BiCa2I [R-3m] | HSE06 hybrid DFT | calculated direct gap Eg^dir 1.69 eV